We ran PBE on Ba3HfTi2O9 (Pmm2) and found that its effective mass of electrons is 0.82 mₑ. We ran SevenNet-0 (machine-learned potential) on Sc6GaN7 (C2/m) and found that its K_0 is 200 GPa. When Ti3WSi8 (Amm2) (+2% uniaxial strain along [100]) is calculated with r2SCAN, the DOS within ~0.4 eV of E_F is 0.376 states/eV per atom, the strain energy E_s is 4.395 meV per atom and the axial stress under uniaxial loading (tensile positive) is 5.052 GPa. We ran GFN1-xTB (tight binding) on Al2InGa3As6 (P31m) ((0001) plane strained biaxially by +0.8%) and found that its atomic volume is 23.5 Å3/atom. We ran CHGNet 0.3.0 (machine-learned potential) on ordered LiZnP0.5As0.5 (R3m) ((0001) plane strained biaxially by +2.4%) and found that its strain energy E_s is 3.787 meV per atom and its mean biaxial stress (tension positive) is 1.568 GPa. When ordered TiSi0.5Ge0.5 (Pmmm) is calculated with rev-vdW-DF2, the enthalpy of formation is -0.50 eV/atom. We ran WC on wurtzite CdS (P6_3mc) and found that its effective mass of electrons is 0.11 mₑ. Measurements on CdS (P63mc) find an electron mass of 0.2 m_e (300 K). When ordered Ge0.125Si0.875 (C2/m) ((010) plane strained biaxially by -1.5%) is calculated with Tersoff (force field), the strain energy E_s is 5.697 meV per atom and the mean biaxial stress (tension positive) is -3.064 GPa.